| compound | symmetry | functional | remark | formation energy referenced to the Cmmm phases of PTaO4 and PNbO4 [meV/atom] |
|---|---|---|---|---|
| P2TaNbO8 | Immm | PBE | doubtful: the cell and its end members may not have kept one structure | -4.131 |